Task: estimate the r2SCAN result for CsInBr₃ (R3̄, no. 148).
Answer: average electron effective mass 0.28 m0

Task: estimate the vdW-DF3-opt1 result for Cu2HfS3 (P21/m) (remark: doubtful).
Answer: average electron effective mass 0.96 m0

Q: What does r2SCAN give for Rb5H3Cl2 (C2/m)?
A: The average electron effective mass is 0.70 m0.

Q: What does LDA give for germanium monoxide (Pca2₁, no. 29) (remark: doubtful)?
A: The average electron effective mass is 0.87 m0.

Q: What does r2SCAN+rVV10 give for a two-dimensional crystal of manganese(II) fluorosulfate (P3̄, no. 147) (3 ML) (remark: doubtful)?
A: The average electron effective mass is 8.01 m0.

Task: estimate the HSEsol result for Ba₂HgSb₂ (Cmc2₁, no. 36).
Answer: average electron effective mass 0.11 m0

Task: estimate the LDA result for CuIrS₂ (P2₁/m, no. 11).
Answer: average electron effective mass 0.34 m0

Q: What does rev-vdW-DF2 give for a sheet of LiSnBr3 (Cmc21) (1 layer)?
A: The average electron effective mass is 0.53 m0.